First-principles data

Compound, Symmetry, Theory, Result
AgMg2Sc2, "I4/mmm, No. 139", r2SCAN, Sc 3d PDOS per atom integrated over occupied states 2.0; barycentre of the filled part of the Sc 3d band referenced to the Fermi energy -1.39 eV; Ag 4d PDOS per atom integrated over occupied states 9.7; barycentre of the filled part of the Ag 4d band referenced to the Fermi energy -5.52 eV
V5RhIr4, P4/mmm, r2SCAN, V 3d PDOS per atom integrated over occupied states 3.8; barycentre of the filled part of the V 3d band referenced to the Fermi energy -2.22 eV; Rh 4d PDOS per atom integrated over occupied states 8.3; barycentre of the filled part of the Rh 4d band referenced to the Fermi energy -3.20 eV; Ir 5d PDOS per atom integrated over occupied states 7.9; barycentre of the filled part of the Ir 5d band referenced to the Fermi energy -3.62 eV
Zn4K3RbCl12, "R32, No. 155", r2SCAN+rVV10, Rb 4p PDOS per atom integrated over occupied states 6.0; mean energy of the filled rubidium 4p states measured from the valence band edge -8.48 eV; K 3p PDOS per atom integrated over occupied states 6.0; mean energy of the filled potassium 3p states measured from the valence band edge -10.80 eV; Zn 3d PDOS per atom integrated over occupied states 10; mean energy of the filled zinc 3d states measured from the valence band edge -4.82 eV
AlNa6F12, "R-3, No. 148", r2SCAN, Al 3p PDOS per atom integrated over occupied states 0.5; mean energy of the filled aluminum 3p states measured from the valence band edge -2.55 eV; F 2p PDOS per atom integrated over occupied states 5.6; mean energy of the filled fluorine 2p states measured from the valence band edge -1.59 eV
Al6Ag2Cu, "Immm, No. 71", r2SCAN, Cu 3d PDOS per atom integrated over occupied states 9.7; barycentre of the filled part of the Cu 3d band referenced to the Fermi energy -4.35 eV; Ag 4d PDOS per atom integrated over occupied states 9.6; barycentre of the filled part of the Ag 4d band referenced to the Fermi energy -6.46 eV; Al 3p PDOS per atom integrated over occupied states 2.2; barycentre of the filled part of the Al 3p band referenced to the Fermi energy -3.49 eV
CoKB4O6F3, "P21/c, No. 14", r2SCAN+U, K 3p PDOS per atom integrated over occupied states 6.0; mean energy of the filled potassium 3p states measured from the valence band edge -11.54 eV; Co 3d PDOS per atom integrated over occupied states 7.2; mean energy of the filled cobalt 3d states measured from the valence band edge -1.96 eV; B 2p PDOS per atom integrated over occupied states 1.0; mean energy of the filled boron 2p states measured from the valence band edge -6.29 eV
Ba5SrPd4, C2/m, r2SCAN, Ba 5p PDOS per atom integrated over occupied states 6.0; barycentre of the filled part of the Ba 5p band referenced to the Fermi energy -14.19 eV; Pd 4d PDOS per atom integrated over occupied states 9.7; barycentre of the filled part of the Pd 4d band referenced to the Fermi energy -2.74 eV
V4MgS8, "F-43m, No. 216", r2SCAN, V 3d PDOS per atom integrated over occupied states 3.7; mean energy of the filled vanadium 3d states measured from the valence band edge -2.13 eV; S 3p PDOS per atom integrated over occupied states 4.7; mean energy of the filled sulfur 3p states measured from the valence band edge -2.92 eV
GaInAs2, "I-42d, No. 122", r2SCAN+rVV10, In 5s PDOS per atom integrated over occupied states 1.0; mean energy of the filled indium 5s states measured from the valence band edge -5.86 eV; In 5p PDOS per atom integrated over occupied states 1.7; Ga 4s PDOS per atom integrated over occupied states 1.1; mean energy of the filled gallium 4s states measured from the valence band edge -7.04 eV; Ga 4p PDOS per atom integrated over occupied states 1.8
PdFeV6, "Pm-3, No. 200", r2SCAN, V 3d PDOS per atom integrated over occupied states 4.0; barycentre of the filled part of the V 3d band referenced to the Fermi energy -1.72 eV; Fe 3d PDOS per atom integrated over occupied states 6.8; barycentre of the filled part of the Fe 3d band referenced to the Fermi energy -2.45 eV; Pd 4d PDOS per atom integrated over occupied states 9.0; barycentre of the filled part of the Pd 4d band referenced to the Fermi energy -4.79 eV
ScY3, "P-6m2, No. 187", r2SCAN, Y 4d PDOS per atom integrated over occupied states 2.1; barycentre of the filled part of the Y 4d band referenced to the Fermi energy -1.02 eV; Sc 3d PDOS per atom integrated over occupied states 1.7; barycentre of the filled part of the Sc 3d band referenced to the Fermi energy -0.81 eV
GaZnAu2Y, "I-4m2, No. 119", r2SCAN, Y 4d PDOS per atom integrated over occupied states 2.1; barycentre of the filled part of the Y 4d band referenced to the Fermi energy -2.71 eV; Au 5d PDOS per atom integrated over occupied states 9.6; barycentre of the filled part of the Au 5d band referenced to the Fermi energy -5.26 eV; Zn 3d PDOS per atom integrated over occupied states 10; barycentre of the filled part of the Zn 3d band referenced to the Fermi energy -7.63 eV
Ni3PdGa3Al, R3, r2SCAN, Ni 3d PDOS per atom integrated over occupied states 8.9; barycentre of the filled part of the Ni 3d band referenced to the Fermi energy -1.89 eV; Pd 4d PDOS per atom integrated over occupied states 9.2; barycentre of the filled part of the Pd 4d band referenced to the Fermi energy -3.95 eV; Ga 4s PDOS per atom integrated over occupied states 1.1; barycentre of the filled part of the Ga 4s band referenced to the Fermi energy -7.04 eV
Au3Ti2Zr3, "P63/mcm, No. 193", r2SCAN, Zr 4d PDOS per atom integrated over occupied states 3.1; barycentre of the filled part of the Zr 4d band referenced to the Fermi energy -1.90 eV; Ti 3d PDOS per atom integrated over occupied states 3.0; barycentre of the filled part of the Ti 3d band referenced to the Fermi energy -1.34 eV; Au 5d PDOS per atom integrated over occupied states 9.4; barycentre of the filled part of the Au 5d band referenced to the Fermi energy -5.56 eV
Y3PdPt8, R3m, r2SCAN, Y 4d PDOS per atom integrated over occupied states 2.0; barycentre of the filled part of the Y 4d band referenced to the Fermi energy -3.15 eV; Pd 4d PDOS per atom integrated over occupied states 9.4; barycentre of the filled part of the Pd 4d band referenced to the Fermi energy -1.91 eV; Pt 5d PDOS per atom integrated over occupied states 8.9; barycentre of the filled part of the Pt 5d band referenced to the Fermi energy -3.50 eV
RhTlCsF6, "P312, No. 149", r2SCAN, Cs 5p PDOS per atom integrated over occupied states 6.0; mean energy of the filled cesium 5p states measured from the valence band edge -6.52 eV; Tl 6s PDOS per atom integrated over occupied states 1.8; mean energy of the filled thallium 6s states measured from the valence band edge -2.76 eV; Tl 6p PDOS per atom integrated over occupied states 0.4; mean energy of the filled thallium 6p states measured from the valence band edge -4.16 eV